Computed values

formula  symmetry  theory  ε′(633 nm)  ε$_2$ at 633 nm
Ti5PtSb3  P63/mcm  r2SCAN  -0.73  18
CaYZn2Al2  P-3m1  r2SCAN  -2.2  14
tetragonal MgNbPd$_2$  P4/mmm  r2SCAN  -9.2  19
CaZnAl2  Cmcm  r2SCAN  -2.5  30
tetragonal PtCu$_4$Au$_3$  I4/mmm  r2SCAN  -11  14
Ca4Pd3  C2/m  r2SCAN  -6.2  7.1
MgZr2In5  Pbam  r2SCAN  7.8  24
Hf5Si3N  P63/mcm  r2SCAN  8.1  18
cubic BaAuAl  P2$_1$3  r2SCAN  -1.6  16
Mg2PtGa8  P4/mmm  r2SCAN  -27  32
tetragonal V$_4$GaAl$_4$  I4/mmm  r2SCAN  16  24
Ca2IrGa12  P4/mmm  r2SCAN  2.8  26
tetragonal Ca$_2$Au$_4$ZnGe$_3$  P$\bar{4}$m2  r2SCAN  -2.2  13
CaSc4S6  Cmcm  r2SCAN  3.1  1.1
cubic Sc$_2$CoCu  Fm$\bar{3}$m  r2SCAN  -1.0  18
orthorhombic LaPdAl  Pbcm  r2SCAN  -6.0  18
tetragonal MgPtAu$_2$  I$\bar{4}$m2  r2SCAN  -7.4  18
tetragonal Ni$_2$CuAl  P4/mmm  r2SCAN  -9.0  18
trigonal LaMgGa$_2$Al$_2$  P$\bar{3}$m1  r2SCAN  -8.7  24
tetragonal Cu$_3$InTe$_4$  P$\bar{4}$m2  r2SCAN+rVV10  2.9  4.0
AuZn2  Cmcm  r2SCAN  -13  19
rhombohedral Hf$_2$V$_3$Mn  R$\bar{3}$m  r2SCAN  -4.8  35
La4PtAg3  Pmm2  r2SCAN  -5.7  9.5
tetragonal Ba$_2$Rh$_3$IrGe$_4$  P$\bar{4}$m2  r2SCAN  0.64  14
tetragonal YCoIrB$_2$  I$\bar{4}$m2  r2SCAN  3.8  13
orthorhombic Rh$_3$Ge$_2$  Cmcm  r2SCAN  4.0  22
trigonal CaMgNi$_2$Ge$_2$  P$\bar{3}$m1  r2SCAN  -5.0  12
cubic Y$_2$AgIn  Fm$\bar{3}$m  r2SCAN  -0.45  15
trigonal RhIr$_2$Si$_2$  P$\bar{3}$m1  r2SCAN  2.7  17
monoclinic SrPtF$_5$  C2/c  r2SCAN  0.73  0.15
tetragonal MnNiRhSn  I$\bar{4}$m2  r2SCAN  1.8  14
HfNiSi2  Immm  r2SCAN  6.6  18